Computed values

Task: estimate the scalar-relativistic r²SCAN result for an isolated system of one neutral aluminum atom and one neutral thallium atom (lowest electronic state found, the interaction energy over the bare nuclei's repulsion) (remark: not checked against measurements).
Answer: screening function (0.25 Å apart) 0.163, screening function (0.3 Å apart) 0.126, screening function (0.35 Å apart) 0.0988, screening function (0.4 Å apart) 0.0790, screening function (0.45 Å apart) 0.0634 and screening function (0.5 Å apart) 0.0512

Q: What does ωB97M-V without VV10//ωB97X-D3(BJ) give for gaseous ZrCp(NMe2)3 (name: (cyclopentadienyl)tris(dimethylamido)zirconium)?
A: The dipole moment is 0.26 D.

Task: estimate the r²SCAN ΔSCF on r²SCAN+rVV10 geometries result for a surface Ir atom (bonded to 9 Ir, and to C and Al of the adsorbate; 0.2 Å above the adsorbate-free surface's top heavy atom) beside intact adsorbed AlMe2Cl on clean (111) surface of iridium (coverage 0.98 per nm²) (remark: its lab check passed, but had no case like this; partly dissociated, with a bond stretched by over 18%).
Answer: core-level Ir 4f7/2 binding energy (from the Fermi level, calibrated to one measured line) 60.55 eV, core-level Ir 4f7/2 binding-energy shift (relative to the substrate's own line) -0.26 eV, initial-state part of the Ir 4f7/2 shift (relative to the substrate's own line) -0.45 eV and final-state (screening) part of the Ir 4f7/2 shift (relative to the substrate's own line) 0.19 eV

Task: estimate the harmonic transition-state theory on optB88-vdW//rev-vdW-DF2 result for the reaction Ru(tmm)(CO)3* → Ru(CO)3* + tmm* on Ru(0001) precovered with 7.5 NH per nm² (1.59 nm² cell, tmm: trimethylenemethane) (remark: the same calculation in rev-vdW-DF2 missed its lab check on clean surfaces' barriers; the barrier may be too high, as the path starts above the reactants' lowest state; DFT didn't follow the whole path; may be too fast, as any rise to the separated fragments isn't counted).
Answer: log10 of the forward rate constant in s⁻¹ (200 °C) -2.2, log10 of the forward rate constant in s⁻¹ (300 °C) 0.6, log10 of the forward rate constant in s⁻¹ (400 °C) 2.5 and log10 of the reaction probability per collision from the gas (300 °C, if the layer doesn't block it) 0.0

Q: What does a collision-limit estimate on ωB97M-V//PBE0-D3(BJ) give for the gas-phase reaction GeCl3(NHEt) → GeCl3 + NHEt (remark: not checked against measurements)?
A: The log10 of an upper bound on the high-pressure rate constant in s⁻¹ (200 °C) is -16.2, the log10 of an upper bound on the high-pressure rate constant in s⁻¹ (300 °C) is -9.9 and the log10 of an upper bound on the high-pressure rate constant in s⁻¹ (400 °C) is -5.5.

Q: What does transition-state theory on HSE06-D3(BJ)//r²SCAN+rVV10 give for the reaction Mg(C5H5)2(g) + H* → MgC5H5* + C5H6(g) (exchange with a surface group; the molecule's C atom bonds to the surface group's H atom, and the rest of the molecule stays on the surface) at a surface In atom on H-covered InN(0001) (H on three top atoms in four, 1.30 nm² cell) (remark: not checked against measurements)?
A: The log10 of the rate constant of crossing the barrier in s⁻¹ (from an intermediate, 400 °C) is 3.4, the log10 of the rate constant of crossing the barrier in s⁻¹ (from an intermediate, 550 °C) is 5.3 and the log10 of the rate constant of crossing the barrier in s⁻¹ (from an intermediate, 700 °C) is 6.5.

Task: estimate the CCSD(T)//ωB97X-D3(BJ) result for the electron-induced heterolytic cleavage SnClI3 → SnClI2⁺ + I⁻ in the gas phase (remark: not checked against measurements).
Answer: thermochemical threshold energy at 0 K 7.27 eV

Q: What does RPBE ΔSCF on r²SCAN+rVV10 geometries give for a surface Ru atom (bonded to 6 Al and 4 Ru, and to 2 C of the adsorbate; 0.2 Å above the adsorbate-free surface's top heavy atom; one of 2 alike) beside intact adsorbed (benzene)(1,3-cyclohexadiene)ruthenium on bare RuAl(110) surface (coverage 1.00 per nm²) (remark: its lab check passed, but had no case like this; partly dissociated, with a bond stretched by over 18%; its calibration, in a metal, may not carry over; at best metastable, as a reacted form is lower)?
A: The core-level Ru 3d5/2 binding energy (from the Fermi level, calibrated to one measured line) is 279.17 eV.

Q: What does r2SCAN give for a complex of zirconium substituting for hafnium and an oxygen interstitial in baddeleyite-type HfO2 (charge -2) (remark: such values missed their lab check, which had only other elements; the frozen core may make Hf's shifts 10 to 20% too large)?
A: The initial-state Hf 4f binding-energy shift from the perfect crystal (one atom 2.6 Å from the defect's centre) is -0.57 eV and the initial-state Hf 4f binding-energy shift from the perfect crystal (one atom 3.1 Å from the defect's centre) is -0.48 eV.

Q: What does LDA on PBEsol geometries give for randomly placed Lu atoms on Al sites in Al2Lu (space group Fd-3m) (5.9 per 100 lattice sites, or 9% of the Al sites)?
A: The density of states at the Fermi level is 0.58 states/(eV atom).

Task: estimate the r²SCAN+rVV10 result for an N atom (in a molecule with no bond to the surface; bonded to 2 H and N; accepting an H bond from O; one of 2 alike) of intact adsorbed N2H4 on OH-terminated α-cristobalite SiO2(101) bearing 4.9 single Si–OH groups per square nanometer (coverage 0.61 per nm²).
Answer: shortest bond length N-H 1.01 Å, longest bond length N-H 1.02 Å, bond length N-N 1.44 Å, hydrogen-bond length from H to its acceptor (accepted from O) 1.73 Å and height above the adsorbate-free surface's top heavy atom 1.6 Å

Q: What does r²SCAN on HSE06 geometries give for Te on Si's site next to a vacancy of Si in diamond cubic Si (space group Fd-3m) (charge +1, spin 1/2, about Cs symmetry, nucleus: Si with 4 Si at 2.35 to 2.36 Å, 5.91 Å from the atom with the most spin, mean of 2 alike)?
A: The net spin on the atom (in its Voronoi cell) is 0.016 electrons.

Task: estimate the DD-PBE0 result for an interstitial H2O (molecular or as 2 OH) in a-In-Ga-Zn-O with In:Ga:Zn = 1:3:6 (at a site beside a void where it rests at charge 0 as two hydroxyls, with O bonded to Zn at 2.02 Å, Zn at 2.12 Å, In at 2.28 Å, and O bonded to Zn at 1.97 Å, Ga at 1.99 Å, Fermi level at the conduction band minimum, against water vapour) (remark: a learned potential made the glass; not checked against measurements, and a related check on crystals missed; without dispersion; one site in one model).
Answer: formation energy (charge 0) -0.98 eV

Task: estimate the r²SCAN+rVV10 result for Ta(110) with Ge in a quarter of its top layer (remark: the clean slab's structure differs between functionals; the added element's arrangement is assumed).
Answer: d-band centre of top-layer Ta relative to the Fermi level 1.08 eV

Task: estimate the ωB97M(2)//PBE0-D3(BJ) result for the gas-phase reaction InH2(OH) → InH + H2O (remark: not checked against measurements).
Answer: reaction enthalpy at 298 K 43.1 kJ/mol

Q: What does r2SCAN give for a Zn atom (bonded to 5 O; 3.64 Å from the defect) at an O vacancy holding one H (charge +1; as H on metal; the missing O was bonded to 4 In; nearest metals In at 2.1 Å, In at 2.3 Å, In at 2.3 Å, In at 2.5 Å and Ga at 3.5 Å) in amorphous In-Ga-Zn oxide (In:Ga:Zn = 3:1:2) (remark: not checked against measurements; a learned potential made the glass; without the cell's charged background, about 0.2 eV higher per unit of positive charge; with the core hole its sign may differ)?
A: The initial-state Zn 1s binding-energy shift (relative to its element's mean in the defect-free film) is -0.14 eV and the initial-state Zn 1s binding-energy shift (relative to the same atom without the defect) is 0.02 eV.

Q: What does r²SCAN-D4//ωB97X-D3(BJ) give for gaseous Zr(NEtMe)2 (name: bis(ethylmethylamido)zirconium) (remark: not checked against measurements)?
A: The anion vertical detachment energy is 0.31 eV.

Q: What does r²SCAN+rVV10 give for an inhibitor layer of methanesulfonic acid (bound by MeSO3H → CH3SO3* + ½ H2) on bare copper(111) (1.48 nm² cell, 0.7 molecules per nm²)?
A: The fraction of the surface covered by the molecules' van der Waals spheres is 0.14, the diameter of the widest opening is 9.7 Å and the mean height of the molecules' top atoms above the surface is 4.7 Å.

Q: What does ωB97X-D3(BJ) give for gaseous Si(OEt)3⁻ (singlet, anion of: triethoxosilicon)?
A: The shortest Si-O distance (center to ligand) is 1.723 Å, the longest Si-O distance (center to ligand) is 1.761 Å, the smallest O-Si-O angle is 95 degrees and the largest O-Si-O angle is 101 degrees.

Q: What does r2SCAN give for a Ga atom (bonded to 6 O; 3.99 Å from the defect) at an O vacancy (charge 0; the missing O was bonded to 1 In, 1 Ga and 1 Zn; nearest metals In at 1.4 Å, Ga at 1.6 Å, Zn at 2.3 Å, Zn at 2.8 Å and Zn at 3.0 Å) in amorphous form of InGaZnO4 (remark: such values missed their lab check; a learned potential made the glass)?
A: The quadrupole coupling C_Q of ⁷¹Ga is 10.9 MHz and the field-gradient asymmetry η is 0.31.

Task: estimate the r²SCAN+rVV10 result for a polar o-phase (Pca21) ZrO2 (101) film with 8 layers of metal ions and vacuum on both sides (polar axis c, with 1 × (F⁻ added on the positive face and O replaced by F on the negative face) per 37 Å² cell) (remark: not checked against measurements).
Answer: mean bond length in cation layer 7 (counted from the polarization's positive face) 2.145 Å and mean bond length in cation layer 8 (counted from the polarization's positive face) 2.060 Å

Task: estimate the LAK on r²SCAN geometries result for an In atom (bonded to 6 O at 2.10 to 2.35 Å) (the higher in coupling of 2 such) in amorphous multicomponent oxide with In, Ga and Zn cations in a mole ratio of 5:1:6 (defect-free, quenched sample 2) (remark: such values missed their lab check, which had only other elements; a learned potential made the glass).
Answer: quadrupole coupling C_Q of ¹¹⁵In 259 MHz

Task: estimate the HSE06 result for a complex of an oxygen interstitial defect and an oxygen interstitial defect in β-Si3N4 (charge -1, spin 1/2, about C1 symmetry, nucleus: N with 1 N at 1.36 Å and 2 Si at 1.73 to 1.75 Å, 1.36 Å from the atom with the most spin).
Answer: principal ¹⁴N hyperfine value (smallest in size) 6.64 MHz, principal ¹⁴N hyperfine value (middle in size) -7.72 MHz, principal ¹⁴N hyperfine value (largest in size) -8.19 MHz and core-polarization part of the isotropic ¹⁴N hyperfine coupling -3.95 MHz

Q: What does r²SCAN+SOC + Boltzmann transport with a constant mean free path give for LaCuSn (space group P63/mmc) (r2SCAN structure) (remark: the same calculation in r2SCAN missed its lab check; the mean Hall coefficient's sign depends on the scattering that is assumed; so anisotropic that a polycrystal's value can lie far from the mean)?
A: The ordinary weak-field Hall coefficient at 295 K (negative if electron-like) (field along a) is -13.7 ×10⁻¹⁰ m³/C, the ordinary weak-field Hall coefficient at 295 K (negative if electron-like) (field along c) is -3.11 ×10⁻¹⁰ m³/C and the ordinary weak-field Hall coefficient at 295 K (negative if electron-like) (averaged over directions) is -10.2 ×10⁻¹⁰ m³/C.